First-principles data

Task: estimate the r2SCAN+rVV10 result for a (110) slab of tetragonal Al2BiP [I-42d].
Answer: surface formation energy 0.79 J/m^2

Q: What does r2SCAN+rVV10 give for tetragonal CdMg2S4Zn [I-42m]?
A: The cell volume per atom is 22.2 Å^3/atom.

Task: estimate the DFT-r2SCAN result for monoclinic HfN6Ti5 [C2/m].
Answer: compression modulus 287 GPa

Q: What does r2SCAN+rVV10 give for a (001) slab of monoclinic S4Sn3 [C2/m]?
A: The E_vac − E_VBM is 5.37 eV.

Q: What does r2SCAN+rVV10 give for tetragonal Na3PS4 [P-42_1c]?
A: The mass density is 2.29 g cm⁻³, the energy relative to competing phases is -50 meV/atom and the cohesive energy of the solid is 3.47 eV/atom.
As measured, Na3PS4 (cubic, I-43m) has a density of 2.2 g/cm³ (approximate value).

Task: estimate the DFT-HSE06 result for BaAl4S7 [Pmn21].
Answer: ΔEf -1.47 eV/atom

Task: estimate the r2SCAN+U result for Fe2Ge3O8 [C2/m].
Answer: compression modulus 165 GPa

Q: What does r2SCAN+DMFT at 600 K with a fixed double counting, paramagnetic give for monoclinic NiSi2Ti2 [C2/m]?
A: The DMFT spectral gap in the paramagnetic state is 0.0 eV, the effective mass enhancement from dynamical mean-field theory is 1.17, the maximum instantaneous local moment along a single axis (DMFT) is 1.62 μ_B and the largest PM-state long-lived site magnetic moment along one axis calculated with DMFT is 0.13 μ_B.